First-principles data

TASK gives In on Al's site near the interface of Al2O3 on As-terminated In0.5Ga0.5As(001) (0.4 Å into the amorphous Al2O3 from interface 1, the upper As-terminated (001) face of In0.5Ga0.5As against Al2O3, at a site bonded to 4 O) (remark: one site in one model; shallow levels aren't counted; includes a wider rearrangement of the stack) a stable charge state at the VBM of In₀.₅Ga₀.₅As of 0.00 e and a stable charge q at the In₀.₅Ga₀.₅As conduction-band edge Fermi level position of -2 e.